{"formula": "TaAs", "sg": "I41md", "case": "free-standing 1.24 nm diameter [100] nanowire, 24 atoms per repeat, as Ta12As12", "xc": "r²SCAN", "share of the bulk's bonds lost in the ideal cut (bonds of up to 3.13 Å) [%]": 18, "share of undercoordinated atoms in the ideal cut [%]": 50}
{"formula": "NiSi2", "sg": "Fm-3m", "case": "free-standing 0.43 nm diameter [100] nanowire, 6 atoms per repeat, as Ni2Si4", "xc": "r²SCAN", "share of the bulk's bonds lost in the ideal cut (bonds of up to 2.8 Å) [%]": 50, "share of undercoordinated atoms in the ideal cut [%]": 100}
{"formula": "cobalt aluminide", "sg": "Pm-3m", "case": "freestanding NW (wire axis ∥ [110], D = 0.85 nm), Al10Co10 per period, 20 atoms in total", "xc": "GGA-PBEsol", "share of the bulk's bonds lost in the ideal cut (bonds of up to 2.93 Å) [%]": 30, "share of undercoordinated atoms in the ideal cut [%]": 80}
{"formula": "molybdenum", "sg": "Im-3m", "case": "freestanding NW (wire axis ∥ [100], D = 0.62 nm), 6-atom repeat unit", "xc": "r²SCAN", "share of the bulk's bonds lost in the ideal cut (bonds of up to 3.28 Å) [%]": 43, "share of undercoordinated atoms in the ideal cut [%]": 100}
{"formula": "vanadium disilicide", "sg": "P6222", "case": "freestanding NW (wire axis ∥ [0001], D = 0.48 nm), V3Si6 per period, 9 atoms in total", "xc": "r²SCAN", "share of the bulk's bonds lost in the ideal cut (bonds of up to 2.99 Å) [%]": 53, "share of undercoordinated atoms in the ideal cut [%]": 100}
{"formula": "molybdenum disilicide", "sg": "I4/mmm", "case": "freestanding NW (wire axis ∥ [110], D = 0.95 nm), Mo8Si16 per period, 24 atoms in total", "xc": "r²SCAN", "share of the bulk's bonds lost in the ideal cut (bonds of up to 3.13 Å) [%]": 27, "share of undercoordinated atoms in the ideal cut [%]": 75}